First-principles data

Task: estimate the MEAM (force field) result for a Mg4Ca3(101) slab (I4/mmm, tetragonal) (slab thickness = 11.1 Å).
Answer: specific surface energy 0.65 J/m^2

Q: What does r2SCAN meta-GGA give for a neutral Te vacancy (next to 3 Mo) in WMo3S2Te6 (Imm2) (24-atom cell, from the pure elements) (remark: doubtful: it includes the strain energy of another functional's geometry)?
A: The E_form is 2.64 eV.

Q: What does DFT-LDA give for NiCo3O8 (R-3m, rhombohedral)?
A: The average DOS within approximately ±0.4 eV of the Fermi level is 0.749 states/eV per atom, the spin polarization near EF is -36.60 % and the largest atomic spin magnetic moment is 0.580 Bohr magnetons.

Q: What does DFT-LDA give for a Ca2CdAsBi(100) slab (Cmc21, orthorhombic) (slab thickness = 6.7 Å)?
A: The E_vac − E_VBM is 4.15 eV.

Task: estimate the GGA-PBEsol result for SnSiO4 (P63, hexagonal).
Answer: electron effective mass m* 0.57 m_0

Task: estimate the GGA-PBEsol result for Cu3NiTe4 (P-43m).
Answer: unit cell dimension a 5.634 Å

Task: estimate the HSE06 hybrid DFT result for a neutral Pb monovacancy (V_Pb) (site 1 of 8) in Pb8S5Se3 (Pm, monoclinic) (supercell of 32 atoms).
Answer: theoretical largest energy gap near the Fermi level 0.793 eV and theoretical electronic gap between occupied and empty levels 0.000 eV

Q: What does r2SCAN meta-GGA give for a neutral Cs monovacancy (V_Cs) in AgCsCl2 (P4/nmm, tetragonal) (32-site supercell, all Δμ = 0 relative to the elemental phases)?
A: The E_form is 4.60 eV.

Task: estimate the HSE06 hybrid DFT result for a CoLaN3(010) slab (C2/m, monoclinic) (slab thickness = 8.0 Å).
Answer: theoretical direct band gap 1.328 eV

Task: estimate the r2SCAN meta-GGA result for a neutral Sb vacancy (4-fold site) in La2Pd4AgSb3 (P-4m2) (30-atom cell).
Answer: average DOS within approximately ±0.4 eV of the Fermi level 0.496 states/eV per atom

Task: estimate the GAM result for an Al6Cu5Rh(010) slab (Cmmm, orthorhombic) (slab thickness = 18.9 Å).
Answer: WF 4.56 eV

Q: What does AM05 give for TlMgCsTe2 (C2/m, monoclinic)?
A: The atomic volume is 40.3 A^3/atom.

Task: estimate the rVV10 result for a neutral Ta self-interstitial (Ta_i) in RuTa3Se8 (Cm, monoclinic) (supercell of 24 atoms) (remark: doubtful: it relaxed to a cell whose proportions differ from the given one's by over 8%).
Answer: average DOS within approximately ±0.4 eV of the Fermi level 0.461 states/eV per atom

Task: estimate the DFT-LDA result for Sb2SSe2 (C2/m, monoclinic).
Answer: atomic volume 24.4 A^3/atom

Q: What does r2SCAN meta-GGA give for an Al atom occupying an In lattice site (Al_In) in Ni3Sn-type InNi3 (substituted fraction x = 1/6) (remark: doubtful)?
A: The total spin moment ms of the cell is 4.644 Bohr magnetons.

Q: What does r²SCAN+D3(BJ) give for ZrTiS2Se2 (P2/m)?
A: The Voigt–Reuss–Hill shear modulus is 26.44 GPa, the modulus of elasticity (Hill average) is 64.32 GPa and the isotropic Poisson ratio (VRH) is 0.216.